First-principles data

At the PBEsol ΔSCF on r2SCAN+rVV10 geometries level, a surface Hf atom (bonded to 4 O and 2 F, and to S of the adsorbate; 1.0 Å below the adsorbate-free surface's top heavy atom) beside intact adsorbed EtSH on HfO2(001) (monoclinic, fluorinated, bridging F: 7.6 nm⁻²) (adsorbed at an areal density of 0.95/nm²) (remark: its lab check passed, but had no case like this; one of several forms of this termination; the surface is metastable, as it has a lower form; less sure for a transition metal in a compound) shows a Hf 4f7/2 chemical shift referenced to the substrate's own Hf 4f7/2 line of -0.02 eV.